Calculations on a Ga atom (bonded to 4 O at 1.82 to 1.93 Å) in a-InGaZnO₄ at a low density of 5.24 g/cm³ (defect-free quenched configuration #3) with r²SCAN with semicore states (remark: such values missed their lab check; a learned potential made the glass) yield a C_Q(⁷¹Ga) of 26.4 MHz.